DFT results

According to r²SCAN, Sr3MoO6 (P-1) has a volume of 14.7 Å^3/atom.

According to r²SCAN, ZrAs2O6 (R-3) has a magnetic moment of 0.00 μB/atom.